Calculated properties

Q: What does r2SCAN+rVV10 give for centrosymmetric orthorhombic (Pbcn) HfO2 with La dopants on 3.12% and V dopants on 3.12% of the metal sites (fully relaxed Hf30LaVO64 supercell, one special quasi-random structure)?
A: The average Bader charge per La atom is 2.17 e, the average Bader charge per Hf atom is 2.73 e, the average Bader charge per V atom is 2.38 e and the average Bader charge per O atom is -1.35 e.

Q: What does rev-vdW-DF2//r2SCAN+rVV10 give for the reaction SiH2Cl2(g) + H* → SiHCl2* + H2(g) (exchange with a surface group; the two bonds swap partners) at a surface Sn atom next to Ge on H-covered Ge(001)-2×1 (2.56 nm² cell) (remark: not checked against measurements; a lower path may exist)?
A: The transition-state energy relative to the adsorbed state is 1.98 eV, the TS energy vs. separated reactants is 1.74 eV, the reverse reaction barrier relative to the adsorbed product state is 2.27 eV and the effective energy barrier including the desorption step (largest climb from any state to any later state) is 1.98 eV.

Q: What does r2SCAN+rVV10 give for a shorted capacitor of wurtzite ZnO (0001) between Ni(111) electrodes (8 cation planes thick, fcc Ni strained to fit the film, abrupt single-domain model, planes counted from the interface that the polarization points away from) (remark: not checked against measurements)?
A: The polar cation–anion off-centring along the film normal in cation layer 7 is 0.64 Å and the polar cation–anion off-centring along the film normal in cation layer 8 is 0.72 Å.

Q: What does HSE06 ΔSCF on r2SCAN+rVV10 geometries give for an F atom (bonded to Mo; accepting an H bond from O) of intact adsorbed MoF6 on hydroxylated monoclinic HfO2(-111), with 2.3 terminal OH, 2.3 bridging OH and 2.3 H2O per nm² (coverage 0.76 per nm²) (remark: its lab check passed, but had no case like this; a bond of the surface opens; less sure, as electrons probably drifted into a level that the hole pulls down)?
A: The F 1s core ionization energy (relative to the vacuum level of the surface with no adsorbate, calibrated using one experimental peak) is 690.25 eV.

Task: estimate the HSE06 on r2SCAN geometries result for an In atom (neighbours O at 2.05, 2.11, 2.15 and 2.18 Å; H at 1.77 Å; nearest metal Zn at 3.18 Å; 1.77 Å from the defect) at interstitial H (charge -1; as H on metal; nearest metals In at 1.8 Å, In at 2.0 Å, Zn at 2.5 Å, Zn at 2.7 Å and In at 2.9 Å) in amorphous InGaZnO_x (In/Ga/Zn molar ratio 5/1/3) (remark: such values missed their lab check, which had only other elements; a learned potential made the glass; usually not the lowest form at this charge; the sign means little, as η is near 1).
Answer: quadrupole coupling constant C_Q of ¹¹⁵In -365 MHz and EFG asymmetry parameter η 0.91

Task: estimate the binary-encounter-Bethe (BEB) theory on Hartree-Fock orbitals with an ωB97M-V threshold result for gaseous TaCl4(hfac) (name: tetrachloro(hexafluoroacetylacetonato)tantalum) (remark: not checked against measurements).
Answer: total EI cross section (12 eV) 0.161 Å², total EI cross section (15 eV) 1.67 Å², total EI cross section (20 eV) 6.39 Å², total EI cross section (30 eV) 15.3 Å², total EI cross section (50 eV) 24.6 Å² and total EI cross section (70 eV) 27.9 Å²

Task: estimate the r2SCAN+rVV10//rev-vdW-DF2 result for the reaction Ru(dmbd)(CO)3* → Ru(CH3C(CH2)C(CH2)CH2)(CO)3* + H* on Al-terminated RuAl(100) precovered with 22.3 Ru per nm² (1.61 nm² cell, dmbd: 2,3-dimethylbutadiene) (remark: the same calculation in rev-vdW-DF2 missed its lab check on clean surfaces' barriers; may include the slab's own magnetism; the search may have missed a lower arrangement of the layer).
Answer: transition-state energy referenced to the vapor-phase reactant -5.18 eV

Q: What does DD-r2SCAN give for a complex of an O vacancy and Li substituting for Ga in monoclinic gallium sesquioxide (with the Ga site 4-coordinated by O (⟨d⟩ = 1.84 Å) and the O site 3-coordinated by Ga (⟨d⟩ = 1.91 Å), net spin moment 1 μ_B at q = +1, 0 μ_B at q = 0) (remark: such values missed their lab check)?
A: The PL band width W(0 K) for electron capture by the +1 state is 0.62 eV.